Simulation summary

1. Al3 Lu1 (Pm-3m, cubic), chemical (antisite) disorder, long-range order parameter 0.74, where 1 is ordered and 0 random, atoms at rest, averaged over directions: r2SCAN + Kubo-Greenwood on PBEsol geometries (remark: not checked against measurements) residual resistivity 81.4 μΩ cm